chalcopyrite SnZnAs₂, Fe_Sn, 1-in-10 replacement / r²SCAN+rVV10 / total magnetization of the cell 4 μ_B / largest single-site spin moment (m_max) 3.424 μ_B
RuO2 (Pa-3), Bi substituting for Ru, 25% Bi / DFT (r2SCAN) / a 5.055 Å / ⟨d⟩ from the doped site to its 6 NNs 2.349 Å / ΔV_atom/V_atom 13.48 %
spinel Mg₂SiO₄, Sb_Mg, 1-in-16 replacement / r²SCAN+rVV10 / substitutional energy 8.42 eV
BaGa2B2O7 (Cmcm), neutral B vacancy, 24-atom cell / DD-r²SCANH / computed largest energy gap near the Fermi level 2.233 eV / computed energy gap between occupied and unoccupied states 0.000 eV / total magnetization of the cell 3 μ_B / largest single-site spin moment (m_max) 1.028 μ_B